ordered Cd<sub>0.5</sub>Zn<sub>0.5</sub>Se<sub>0.5</sub>S<sub>0.5</sub> in R3m | DFT (r2SCAN) | calculated density 5.01 g/cm³ | ΔE vs. competing phases 86 meV per atom | crystal binding energy relative to isolated atoms 2.79 eV per atom
SiAs2O7 in P21 | DFT (r2SCAN) | formation energy -1.70 eV per atom